Simulation summary

Task: estimate the r²SCAN ΔSCF result for an O atom (neighbours Ga at 1.79 Å (which has 4 O), Ga at 1.80 Å (4 O); 2.88 Å from the defect) at an O vacancy holding one H (charge -1; as H on metal; the missing O was bonded to 1 In, 1 Ga and 1 Zn; nearest metals Zn at 2.0 Å, In at 2.1 Å, Ga at 2.2 Å, Ga at 2.6 Å and Ga at 2.9 Å) in amorphous-phase InGaZnO₄ (remark: not checked against measurements; a learned potential made the glass; it may ionize in a larger cell; metals trap two of the electrons, and in HSE06 such forms are almost never as stable as charge +1; without the cell's charged background, about 0.2 eV higher per unit of positive charge).
Answer: O 1s core-level shift (CLS) from the mean O binding energy in the pristine film -0.46 eV

Task: estimate the HSE06 ΔSCF on r²SCAN+rVV10 geometries result for an O atom (in O2; bonded to O, and to C of the surface) of reacted O3 (split into CH3O (with CH3 from the slab, with no bond to the surface) and O2 (on C and Si)) on non-crystalline SiO₂ carrying 4.1 Si-CH₃ terminations per nm² of surface (coverage 0.69 × 10¹⁴ cm⁻²) (remark: not checked against measurements; one small patch, and a learned potential made the glass; other products may be lower; less sure, as electrons probably drifted into a level that the hole pulls down).
Answer: core-level O 1s binding-energy shift (relative to O bonded to 2 O in gaseous O3) -8.74 eV

Q: What does r²SCAN ΔSCF give for a pair made of hydrogen at an interstitial site and the oxygen self-interstitial in monoclinic hafnium(IV) oxide (charge +1, on the O site with 3 Hf at 2.04 to 2.14 Å, atom: O with 1 H at 0.98 Å, 3 Hf at 2.19 to 2.30 Å and 2 O at 2.51 to 2.53 Å, 1.0 Å from the defect) (remark: such values missed their lab check)?
A: The O 1s BE shift referenced to the same crystallographic site in the pristine host is 2.34 eV, the O 1s core-level binding energy shift relative to the average over O sites in the perfect crystal is 2.10 eV, the initial-state O 1s binding-energy shift with respect to the corresponding site in the pristine crystal is 1.69 eV and the core-hole screening component of the oxygen 1s XPS chemical shift vs. the same crystallographic site in the defect-free crystal is 0.65 eV.

Q: What does LAK ΔSCF on r²SCAN geometries give for an O atom (of a hydroxyl; neighbours Zn at 2.04 Å (which has 4 O), In at 2.13 Å (5 O), Zn at 2.36 Å (5 O); H at 0.971 Å; 0.97 Å from the defect) at interstitial H (charge +1; as a hydroxyl; nearest metals Zn at 2.4 Å, Zn at 2.5 Å, In at 2.6 Å, Zn at 2.7 Å and Zn at 3.0 Å) in amorphous In-Ga-Zn oxide (In:Ga:Zn = 1:3:2) (remark: a learned potential made the glass; without the cell's charged background, about 0.2 eV higher per unit of positive charge)?
A: The O 1s core-level shift (CLS) from the mean O binding energy in the pristine film is 1.37 eV.